Simulation summary

Crystal & Symmetry & System & Theory & Remark & Result \\
\hline
Mg2HfTiO6 & R3 & - & SevenNet-0+D3(BJ) (machine-learned potential) & - & energy of formation -3.16 eV/atom \\
TbNiAl2 & Cmcm & - & r2SCAN & - & density of states within about 0.2 eV of the Fermi level 0.465 states/eV per atom; spin polarisation near the Fermi level -34.81 %; largest spin moment on one atom 6.060 μB \\
ordered InAs$_{0.4}$Sb$_{0.6}$ & #166 & (11-20)-oriented surface, 6.1 Å thick & HSE06 & - & density of states within about 0.2 eV of the Fermi level 0.418 states/eV per atom \\
W$_{2}$Si & #140 & Ga$_\text{Si}$, 1 of 8 replaced & HSE06 & - & substitution energy 1.29 eV \\
Pd3Se4 & R-3m & neutral Se vacancy (site 2 of 2), 28-atom cell & HSE06 & - & density of states within about 0.4 eV of the Fermi level 0.251 states/eV per atom \\
ordered CdSn$_{0.5}$Ge$_{0.5}$P$_{2}$ & #82 & (100)-oriented surface, 8.7 Å thick & r2SCAN & - & surface energy 0.82 J/m2 \\
kyanite (Al$_{2}$SiO$_{5}$) & - & W$_\text{Al}$ (site 1 of 4), 1 of 8 replaced & HSE06 & - & lattice constant a 5.677 Å; lattice constant b 7.212 Å; lattice constant c 7.902 Å; mean distance from the doped site to its 6 nearest neighbours 2.077 Å; change in volume per atom 3.954 % \\
TiTa$_{3}$RuCo$_{7}$ & #160 & Fe$_\text{Ru}$, 1 of 4 replaced & PBEsol & doubtful & net spin moment of the cell 8.5 μB \\
YSc$_{2}$N$_{3}$ & #59 & C$_\text{N}$ (next to 4 Sc and 2 Y), dopant: C, 4.17% & r2SCAN & - & lattice constant a 3.274 Å; lattice constant b 4.671 Å; lattice constant c 9.846 Å; mean distance from the doped site to its 6 nearest neighbours 2.344 Å; change in volume per atom 0.501 % \\
Cs$_{2}$HgI$_{4}$ & #4 & Se$_\text{I}$ (site 3 of 4), 1 of 16 replaced & HSE06 & - & calculated gap between filled and empty levels 1.349 eV; net spin moment of the cell 1 μB; largest spin moment on one atom 0.477 μB \\
MnCo$_{5}$Ga$_{6}$ & #71 & - & r²SCAN+rVV10 & - & density of states within about 0.4 eV of the Fermi level 0.456 states/eV per atom; spin polarisation near the Fermi level -0.23 %; largest spin moment on one atom 3.394 μB \\
Mg$_{3}$Y$_{3}$Ir$_{2}$Zn & #157 & Ta$_\text{Y}$, 1 of 9 replaced & PBEsol & - & substitution energy 1.61 eV \\
Sc4RhInGa2 & R-3m & - & MACE-MPA-0 (machine-learned potential) & - & lowest optical phonon at the zone centre (negative if imaginary) 13.51 cm⁻¹ \\
Ni$_{2}$PtF$_{8}$ & - & (001) thin film, thickness: approx. 8 Å, indexing: ordered cell, substitution: Br for outermost F & HISS & - & net moment 0.36 μB/atom \\
Y5Pd4Ga & P4/mmm & neutral Y vacancy (site 1 of 3), 40-atom cell & r2SCAN & - & mean outward shift of the defect site's first shell of neighbours 0.234 Å; largest shift of a host atom 0.506 Å \\
Zr$_{2}$Ti$_{2}$BiSb & #107 & (100)-oriented surface, 7.9 Å thick & r2SCAN & - & work function 3.89 eV \\